Calculated properties

tetragonal Gd<sub>2</sub>Au<sub>5</sub>Al<sub>10</sub>Si<sub>2</sub> (I4/mmm)
functional: DFT (r2SCAN)
average Gd Bader charge: 1.57 e
average Au Bader charge: -3.45 e
average Al Bader charge: 1.79 e
average Si Bader charge: -1.91 e